DFT results

With HISS, we obtain for interstitial-type O defect near the boundary of non-crystalline Al$_{2}$O$_{3}$ on non-crystalline InGaZn$_{4}$O$_{7}$ (5.4 Å inside a-Al$_{2}$O$_{3}$ from interface 2, coordinated by 1 O (q = +2) or 4 Al (q = -2), E$_{F}$ = E$_{V}$ of a-InGaZn$_{4}$O$_{7}$, O$_{2}$ molecule reference) (remark: one site in one model; not converged with the cell's size; its depth differs with its charge; not checked against measurements) a formation energy (charge -2) of 5.69 eV.
Calculations on CH$_{2}$C on Ir(111) with 3.9 preadsorbed O atoms per nm² (cell cross-section 1.03 nm^2) with r²SCAN+rVV10//rev-vdW-DF2 (remark: the same calculation in rev-vdW-DF2 missed its lab check on clean surfaces) yield a formation energy (against CH4(g) and H2(g)) of 1.67 eV and a change in adsorption energy from the clean surface (positive if weaker) of 0.26 eV.